Calculated properties

Mg on Zr's site next to Nb on Zr's site in monoclinic ZrO2 [P21/c] (in its lowest form at each charge) was studied in DD-r2SCAN (remark: the supercell may bias an open shell's anisotropy; not checked against measurements), where its ∂E^f/∂ε$_{biax}$, (001) plane, tensile ε > 0, q = -2, E$_{F}$ = VBM equals -3 meV/% and its dE_f/dε (uniaxial stress ∥ [100], tensile ε > 0, q = -2, E$_{F}$ = E$_{VBM}$) equals -79 meV/%.
the aqueous cleavage of the Si-Si bond of SiH(OSiH3)(SiH3)-SiH3 (a cluster model of silicon's native oxide) by acid hydrolysis with H3O⁺ (3 further explicit waters, etchant at 1 mol/L, direct path with no adduct) was studied in DLPNO-CCSD(T)/CBS//B3LYP-D4 plus ωB97M-V/SMD solvation (remark: this method missed its lab check; probably too high, as the hydronium must stay beside the bond), where its overall free-energy barrier ΔG‡ (25 °C, largest climb from the reactants or any earlier minimum) equals 180.2 kJ mol⁻¹ and its log10 of the Eyring rate constant per bond (s⁻¹) at 25 °C and 1 M etchant equals -18.8.
A surface O atom (bonded to Si, and to Fe of the adsorbate; 0.3 Å below the adsorbate-free surface's top heavy atom) beside the adsorbed product of the step O-Fe(C5H5)* + HCOOH → O-Fe(O2CH)* + CpH (earlier: FeCp2 binds at O-H and loses Cp as CpH) on α-cristobalite SiO$_{2}$(101) surface with 4.9 single silanol groups per nm² (coverage 0.61 per nm²) was studied in r2SCAN on r2SCAN+rVV10 geometries (remark: the product may have lower forms), where its ground-state Bader charge of O equals -1.47 e.
Within rev-vdW-DF2//r2SCAN+rVV10, CH$_{4}$ adsorbed on bare C(100)-(2×1), symmetric-dimer reconstruction (coverage 0.99 per nm², intact) (remark: the same calculation in r2SCAN+rVV10 missed its lab check) is found to have an adsorption energy, defined as E(adsorbate/surface) − E(surface) − E(free adsorbate) of -0.14 eV.
Within harmonic transition-state theory on rev-vdW-DF2, the reaction SiCl4* → SiCl3* + Cl* on Si-terminated MnP-type RhSi(011) (axes b < a < c) precovered with 3.8 CH2CHCH2 per nm² (1.58 nm² cell) (remark: this method missed its lab check on clean surfaces' barriers; counts from the reactant's rearranged layer; the top may be too high, as its layer is in a higher form than the reactant's; the barrier may be too low, as DFT didn't follow the whole path; may be too fast, as any rise to the separated fragments isn't counted) is found to have a decadic logarithm of the reactive sticking coefficient at 300 °C in the absence of blocking by the layer of -17.0.
The complex formed by a vacancy on the Ta sublattice and a Pt atom occupying a Ta lattice site in θ-tantalum nitride (in the lowest form on its migration path) was studied in RPBE (remark: not checked against measurements), where its P$_{min}$, lowest principal value of the elastic dipole tensor P$_{ij}$ (P > 0 for expansion) equals -11.6 eV, its second-largest principal component of the elastic dipole tensor (positive if the defect expands the lattice) equals 3.2 eV and its elastic dipole tensor, max. principal value (> 0 for expansion) equals 3.2 eV.
a 4-atom Pt cluster on hydroxylated monoclinic HfO$_{2}$($\bar{1}$11), with 2.3 terminal OH and 2.3 bridging OH per nm² (lowest form found, unreacted with the surface) was studied in rev-vdW-DF2 (remark: the same calculation in r2SCAN+rVV10 missed its lab check; rests on an intact structure that is metastable against reacting with the surface), where its dissociation energy into adsorbed 2-atom and 2-atom clusters equals 3.11 eV.
Within r2SCAN, the complex formed by a vacancy on the O sublattice and a N atom occupying an O lattice site in alpha-alumina (charge 0, C1 symmetry, local vibrational mode: the only one) is found to have a kinetic energy distribution (KED) fraction for the N atom in the defect of 0.73, a fraction of the mode's kinetic energy on one Al atom 1.83 Å from the defect N atom of 0.07, a fraction of the mode's kinetic energy on one Al atom 1.87 Å from the defect N atom of 0.02 and an inclination to the c axis of the motion of the nitrogen atom in the defect of 47 °.
Within ωB97M-V/C-PCM//B3LYP-D4, aqueous-phase Si–O bond cleavage by H2O in a Si(CH$_{3}$)$_{2}$F-OSiH$_{3}$ cluster model of low-k organosilicate glass (3 further explicit waters, in pure water, associative path) (remark: this method missed its lab check; the change with temperature is unreliable) is found to have a log₁₀(k$_{TST}$/s⁻¹) per bond (pure H₂O, 80 °C) of -3.9 and a log₁₀(k$_{TST}$/s⁻¹) per bond (pure H₂O, 160 °C) of -2.4.
Within r2SCAN+rVV10, one N2 molecule in vitreous La$_{2}$Si$_{2}$O$_{7}$ (at one cell's lowest site, centred 2.59 Å from the nearest atom of the undisturbed glass, closest contact N to O 2.62 Å) (remark: not checked against measurements; a learned potential made the glass; a lower site may be missing) is found to have an E$_{sol}$ (vs. free gas, < 0 if bound) of 0.09 eV and a ZPE correction to the solution energy of 0.05 eV.
An O atom (in ClMoO2; bonded to Mo) of reacted MoO2Cl2 (split into ClMoO2 (on Ga and O) and Cl (on Ga)) on pristine β-Ga$_{2}$O$_{3}$(010) (coverage 0.73 per nm²) was studied in r2SCAN+rVV10 (remark: the surface is metastable, as it has a lower form; other products may be lower), where its bond distance R(O–Mo) equals 1.67 Å and its height along the surface normal, measured from the adsorbate-free slab's topmost heavy atom equals 3.2 Å.
a nonpolar o-phase (Pbcn) Hf$_{0.5}$Zr$_{0.5}$O$_{2}$ (100) film with 6 layers of metal ions and vacuum on both sides (indexed on a 4.9 × 5.7 × 5.2 Å cell, Hf and Zr in alternate planes, at -3% biaxial strain, bare) was studied in r2SCAN+rVV10 (remark: the same calculation in HSE06 missed its lab check; it may have no barrier to the lower form; only metastable; the k-mesh can miss a band edge), where its IE from the bulk valence band edge (higher-E$_{vac}$ face) equals 8.07 eV and its depth of the bulk valence band maximum below the lower of the two surface vacuum levels equals 7.81 eV.
Within LAK on r2SCAN geometries, a Zn atom (bonded to 4 O; 2.52 Å from the defect) at interstitial H (charge +1; as a hydroxyl; nearest metals Zn at 2.2 Å, Zn at 2.3 Å, Zn at 2.4 Å, Zn at 2.5 Å and Zn at 2.6 Å) in a-InZnO (In:Zn = 1:5) (remark: such values missed their lab check; a learned potential made the glass; the sign means little, as η is near 1) is found to have a ⁶⁷Zn NQCC (C_Q) of -11.3 MHz.
A Ga atom (neighbours O at 1.82, 1.85 and 1.86 Å; nearest metal Ga at 3.04 Å; 1.89 Å from the defect) with the most spin in its sphere at an O vacancy with one H 2.2 Å away (charge 0; as H on metal; the missing O was bonded to 2 Ga and 1 Zn; the metals nearest to the vacant site are Ga at 1.9 Å, Zn at 2.5 Å, Ga at 2.7 Å, Zn at 3.1 Å and Zn at 3.2 Å) in amorphous In-Ga-Zn oxide (In:Ga:Zn = 1:1:2) was studied in r2SCAN (remark: a learned potential made the glass; this form is never the stable one in HSE06), where its integrated s spin density within the atom's PAW sphere equals 0.108 electrons, its atomic p spin population (PAW sphere) equals 0.115 electrons and its net spin of d character in the atom's projector augmented-wave sphere equals 0.004 electrons.
the entrance-channel complex of the gas-phase PtF$_{6}$ + CH$_{3}$OH → Pt(CH$_{3}$O)F$_{5}$ + HF protolysis (triplet) was studied in PBE0-D3(BJ)//ωB97X-D3(BJ) (remark: not checked against measurements; strong spin-orbit coupling is left out), where its enthalpy minus the summed enthalpies of the isolated reactants, all at 298 K equals -138.5 kJ mol⁻¹.
Co/Cu(110) (single adatom) was studied in PBEsol (remark: the same calculation in r2SCAN+rVV10 missed its lab check on barriers; the adatom is metastable, as it's lower once it enters or rearranges the surface), where its adatom–surface atom exchange barrier, E$_{ex}$ equals 0.370 eV.
Within LAK with a full core hole on r2SCAN geometries, an O atom (neighbours Ga at 1.95 Å (which has 5 O), Zn at 1.99 Å (4 O), In at 2.13 Å (6 O); 3.48 Å from the defect) at an O vacancy (charge 0; the missing O was bonded to 1 In and 2 Ga; nearest metals In at 1.4 Å, Ga at 2.0 Å, Ga at 2.5 Å, Zn at 3.5 Å and Ga at 3.5 Å) in amorphous indium gallium zinc oxide with an atomic ratio of In:Ga:Zn = 2:3:1 (1 eV broadening, energy scale calibrated to ZnO's measured peak) (remark: such values missed their lab check; a learned potential made the glass) is found to have a rising-edge energy at 0.25 Mb in the O K-edge absorption spectrum of 532.02 eV, an O K-edge XAS centroid (528–548 eV) of 538.27 eV and a photon energy hν of the single maximum in the O K-edge photoabsorption cross-section of 534.4 eV.
the reactant complex of the gas-phase protolysis Ti(OH)I3 + H2O → Ti(OH)2I2 + HI (singlet) was studied in PW6B95-D3(BJ)//ωB97X-D3(BJ) (remark: not checked against measurements; a structure keeps a stray imaginary mode), where its enthalpy minus the summed enthalpies of the isolated reactants, all at 298 K equals -36.2 kJ mol⁻¹.
Within r2SCAN, beryllium telluride (111) [F$\bar{4}$3m, cubic] (19.6 Å slab, with a stepped cut in a cell of 8.01 × 8.01 Å at 60°) (remark: may depend on the slab's thickness; may be a surface state) is found to have an ionization potential, lower of its 2 distinct values of 4.85 eV and a larger of the 2 distinct ionization energies of 5.12 eV.
decomposition of Al(CH$_{3}$)F* to Al(CH$_{3}$)* + F* on Al/Rh-terminated RhAl(110) preloaded with 6.9 Al(CH$_{3}$)/nm² (1.01 nm² cell) was studied in r2SCAN+rVV10//rev-vdW-DF2 (remark: the same calculation in rev-vdW-DF2 missed its lab check on clean surfaces' barriers; the surface itself rearranges; the layer rearranges into a higher form than its reference, and a lower one may exist; the saddle has no imaginary mode on a rigid slab), where its E$_{TS}$ − E(separately adsorbed products) equals 1.31 eV.
the reaction Cu(P(CH3)3)(Cp)* → Cu(Cp)* + P(CH3)3* on Al/Cu-terminated θ-CuAl2(101) was studied in rev-vdW-DF2 (remark: this method missed its lab check; a bond is so stretched that an adsorbate may be little more than its pieces), where its activation energy from the adsorbed reactant equals 0.57 eV.
a wurtzite Al$_{0.67}$Sc$_{0.33}$N(0001) thin-film capacitor with its top and bottom Pt(111) electrodes shorted together (8 cation planes thick, ordered alloy with zigzag chains of the rarer cation, fcc Pt strained to fit the film, abrupt single-domain model, with Nb in place of the metal of the electrode's first plane at its top interface, polarized toward the top interface) was studied in RPBE on r2SCAN+rVV10 geometries (remark: the same calculation in HSE06 missed its lab check; an electrode reconstructed), where its E$_{C}$ − E$_{F}$ at the interface that the polarisation points away from equals 1.63 eV, its n-type Schottky barrier with polarisation pointing towards the interface equals 1.50 eV, its Schottky barrier for holes Φ$_{Bp}$ (P away from the contact) equals 1.29 eV and its φ$_{Bp}$ at the interface where P points from the film into the electrode equals 1.42 eV.
SiH$_{3}$N(CH$_{3}$)$_{2}$* → SiH$_{2}$N(CH$_{3}$)$_{2}$* + H* on Cl-precovered, Si-terminated tetragonal MoSi$_{2}$(112) (8.1 Cl/nm²) (1.24 nm² cell) was studied in rev-vdW-DF2 (remark: this method missed its lab check on clean surfaces' barriers; the layer has a lower arrangement that the search missed; the saddle has no imaginary mode on a rigid slab; the surface itself rearranges; may include a further rebuilding of the surface), where its transition-state energy referenced to the vapor-phase reactant equals 0.98 eV.
Within r2SCAN, a zinc divacancy in zinc selenide (in its lowest form at each charge) (remark: the pair may not be bound; not checked against measurements) is found to have a lowest of the three principal elastic dipole components, charge -3, Fermi level pinned to the VBM (positive = lattice dilation) of -10.9 eV, an elastic dipole tensor, middle principal component, q = -3, E$_{F}$ at VBM, positive if the defect expands the lattice of -8.0 eV and a largest elastic dipole eigenvalue at charge -3, Fermi energy at the valence-band maximum (positive if the lattice expands) of -6.9 eV.
beryllium and tin co-doped GaN, rocksalt phase, at 12.5% and 12.5% of the cation sites, respectively (stress-free, one quasi-random Ga36Be6Sn6N48 cell) was studied in r2SCAN (remark: not checked against measurements), where its cell length a equals 4.287 Å.
A Si atom (in a molecule with no bond to the surface; bonded to 4 O) of intact adsorbed Si(OEt)4 on (0001) face of beta-Si$_{3}$N$_{4}$ bearing 6.0 NH$_{2}$ and 6.0 NH species per square nanometre (coverage 0.67 per nm²) was studied in HSE06 ΔSCF on r2SCAN+rVV10 geometries (remark: its lab check passed, but had no case like this), where its binding energy E$_{b}$ of the silicon 2p3/2 level with respect to the vacuum level of the surface without adsorbates (calibrated to one measured line) equals 106.93 eV and its Si 2p3/2 core-level shift with respect to the substrate line equals 2.26 eV.
SiH$_{2}$Cl$_{2}$* → SiH$_{2}$Cl* + Cl* on NbSi$_{2}$(10$\bar{1}$2), Si-terminated, 7.8 CH$_{3}$ nm⁻² precoverage (1.53 nm² cell) was studied in r2SCAN+rVV10//rev-vdW-DF2 (remark: the same calculation in rev-vdW-DF2 missed its lab check on clean surfaces' barriers; the surface itself rearranges; the layer rearranges into a higher form than its reference, and a lower one may exist; may include a further rebuilding of the surface; any barrier to entering the layer is left out), where its transition-state energy referenced to the vapor-phase reactant equals 0.69 eV.
Within LAK on r2SCAN geometries, an O atom (bonded to 1 In, 1 Ga and 1 Zn; 3.30 Å from the defect) at an O vacancy (charge 0; the missing O was bonded to 1 In and 2 Ga; nearest metals Ga at 1.8 Å, In at 1.8 Å, Ga at 2.6 Å, Ga at 3.3 Å and Ga at 3.3 Å) in amorphous indium gallium zinc oxide with an atomic ratio of In:Ga:Zn = 1:4:1 (remark: such values missed their lab check; a learned potential made the glass) is found to have a ¹⁷O quadrupolar coupling constant C_Q of 4.83 MHz.
gaseous SeO2F (name: fluorodioxoselenium) was studied in G0W0@ωB97X-D3(BJ)//ωB97X-D3(BJ) (remark: not checked against measurements), where its binding energy of occupied level 1, counted from the highest, with levels of like energy grouped equals 12.3 eV, its binding energy of occupied level 2, counted from the highest, with levels of like energy grouped equals 12.8 eV, its binding energy of occupied level 3, counted from the highest, with levels of like energy grouped equals 13.0 eV, its binding energy of occupied level 4, counted from the highest, with levels of like energy grouped equals 13.6 eV, its binding energy of occupied level 5, counted from the highest, with levels of like energy grouped equals 14.0 eV and its binding energy of occupied level 6, counted from the highest, with levels of like energy grouped equals 14.8 eV.
gaseous Pt(C2Me2)(CO)2 (name: (2-butyne)dicarbonylplatinum) was studied in r2SCAN-D4//ωB97X-D3(BJ) (remark: not checked against measurements; more diffuse functions might bind the anion more; the ion is at best metastable), where its adiabatic EA equals 0.27 eV and its vertical detachment energy (VDE) of the anion equals 0.28 eV.
Mn in an interstitial position in rhombohedral bismuth telluride was studied in r2SCAN+rVV10, where its closest manganese–tellurium distance, charge state +2 equals 2.88 Å.
Within ωB97M-V//ωB97X-D3(BJ), the gas-phase ligand exchange TiHCpCl2 + SiH4 → TiH2CpCl + SiH3Cl is found to have an Eckart tunneling coefficient of the highest-lying transition state at 100 °C of 1, an Eckart tunneling coefficient of the highest-lying transition state at 200 °C of 1, an Eckart tunneling coefficient of the highest-lying transition state at 300 °C of 1 and an Eckart tunneling coefficient of the highest-lying transition state at 400 °C of 1.